Q: What does r2SCAN give for the (1 0 -1) RbSO2F surface (P21/m, no. 11) (top layer S, then 2 O)?
A: The S surface-atom displacement along the outward normal, referenced to the slab center is 0.00 angstrom.

Q: What does r2SCAN+rVV10 with HSE06 band edges give for Fe on Ga's site in Ag2Ga2TeSe3 (C2)?
A: The charge-state transition level (−1/0) referenced to the VBM is 0.95 eV and the charge-state transition level (−1/0) under the CBM is 0.42 eV.

Q: What does r2SCAN+rVV10 give for the Cs$_{2}$PdH$_{4}$ (101) surface (P4$_{2}$/mnm) (Cs termination above 2 H)?
A: The surface energy σ is 0.18 J/m2.

Q: What does r2SCAN+rVV10 give for Nb$_{2}$NiSe$_{2}$S$_{4}$ (C2/m)?
A: The layer thickness between outermost atomic planes is 3.53 angstrom, the bulk interlayer spacing is 5.99 angstrom and the closest interlayer contact distance is 3.41 angstrom.